First-principles data

compound; symmetry; system; functional; result
ZrMoSe2Te2; P3m1; -; rev-vdW-DF2; "lattice parameter a 3.571 Å; lattice parameter c 13.57 Å"
Mo7W; Im-3m; gold-for-tungsten substitution, 1-in-4 replacement; PBEsol; "lattice parameter a 6.268 Å; average nearest-neighbor distance at the 8-coordinate dopant site 2.779 Å; atomic volume change ΔΩ/Ω0 0.275 %"